Computed values

## cadmium thioaluminate (CdAl2S4) [No. 141], Si on the Al site, 1 of 8 replaced
PBEsol results
energy of substitution: 2.40 eV

## ilmenite-type magnesium metastannate, Sb on the Mg site, 1 of 8 replaced
r2SCAN results
energy of substitution: 7.03 eV

## Ge2N4Sn [No. 74], O on the N site (next to 3 Ge and 1 Sn), 1 of 16 replaced
PBE results
remark: doubtful: it includes the strain energy of another functional's geometry
energy of substitution: -2.13 eV

## germanium monosulfide (GeS) [No. 160], C on the Ge site, -3% (0001) epitaxial strain, dopant fraction 1/16
PET-OMat-S (machine-learned potential) results
energy of substitution: 3.40 eV

## HfZr2TiO8 [P2], F substituting for O (site 2 of 4), 1 in 32
SevenNet-l3i5 (machine-learned potential) results
energy of substitution: -0.65 eV

## ordered In0.75Ga0.25Se0.75S0.25 [No. 156], Ge on the Ga site, 1 of 4 replaced
LDA results
remark: doubtful: it includes the strain energy of another functional's geometry
energy of substitution: 1.33 eV

## Hg2Te3Zn [No. 8], Al on the Zn site, 1 of 5 replaced
PET-OMAD-S (machine-learned potential) results
energy of substitution: -0.04 eV

## NiSeTe [No. 156], S on the Te site, 1 of 9 replaced
PET-OMAD-S (machine-learned potential) results
energy of substitution: -0.16 eV

## FeNi4Pd2Pt [No. 99], Ir on the Pt site, 1 of 4 replaced
PET-OMat-S (machine-learned potential) results
energy of substitution: 0.64 eV

## WMoN2 [P63/mmc], C substituting for N, 1 in 16
LDA results
remark: doubtful: it includes the strain energy of another functional's geometry
energy of substitution: 0.84 eV

## tantalum phosphide (TaP) [No. 187], W on the Ta site, 1 of 18 replaced
PBE results
energy of substitution: 0.87 eV

## NbNiSi [No. 216], Hf on the Nb site, 1 of 8 replaced
PET-MAD-S 1.6 (machine-learned potential) results
energy of substitution: -1.39 eV

## PtTe [R-3m], Bi substituting for Pt, 1 in 14
PBEsol results
remark: doubtful
energy of substitution: 1.24 eV

## AlAs3Ga5Sb3 [No. 146], Fe on the Ga site (site 3 of 3), 1 of 10 replaced
PBEsol results
energy of substitution: 1.71 eV

## Ca2InMg3 [No. 166], Au on the Mg site, 1 of 12 replaced
PET-MAD-S 1.6 (machine-learned potential) results
energy of substitution: -1.13 eV

## NbO5Ta [No. 6], Ti on the Nb site, 1 of 4 replaced
PBE results
energy of substitution: 1.20 eV